When trigonal Co₂NiSi₂ in P3m1, no. 156 (on the lattice of NiCo2Ge2) is calculated with DFT-PBEsol, the resistivity at 300 K is 21.4 μΩ cm.
We ran BLYP on CaPtAs in P-6m2 (on the lattice of LaPtAs) and found that its density of states within about 0.2 eV of the Fermi level is 0.489 states/eV per atom and its mean Fermi velocity is 5.730 10⁵ m/s.